Computed values

solid Ho(C12H19N2)3 (C12H19N2 has SMILES CC(C)N=C(C#CC1CC1)[N-]C(C)C), molecular crystal, space group P-1, 2 formula units per primitive cell, an ordered model of a disordered crystal; rev-vdW-DF2; Ho-N bond length (avg.) 2.361 Å; shortest intermolecular d(C···H) 2.67 Å; shortest intermolecular d(H···H) 2.14 Å; shortest intermolecular d(C···C) 3.44 Å
clean Cu2O(111), C atom (bonded to 3 H and Si; one of 3 alike) of intact adsorbed SiMe3Cl, coverage = 0.81/nm2; HSE06 ΔSCF on r2SCAN+rVV10 geometries (remark: its lab check passed, but had no case like this; another termination may be more stable; the surface is metastable, as it has a lower form; includes a rearrangement of the slab; at best metastable, as a reacted form is lower); C 1s binding energy (referenced to the vacuum level of the adsorbate-free surface, calibrated to one measured line) 289.88 eV
monoclinic ZrO2, substitutional zinc on the zirconium site, charge -1, spin 1/2, about C1 symmetry, nucleus: Zr with 7 O at 2.08 to 2.20 Å, 2.08 Å from the atom with the most spin; r2SCAN on HSE06 geometries (remark: this charge is never the stable one; the isotropic part is numerically unsure by about 3 MHz; the isotropic part lacks core polarization; in a test radical the isotropic part was over 25% off the all-electron value); isotropic hyperfine parameter a for zirconium-91 12.9 MHz
nonpolar orthorhombic Pbcn polymorph of HfO2 in which Sc occupies 6.25% of the metal positions and H occupies 3.12% of the anion positions, zero stress, one Hf30Sc2O62H2 special quasirandom structure (SQS); r2SCAN+rVV10; ECN of H 2.9; mean bond length at H sites 2.177 Å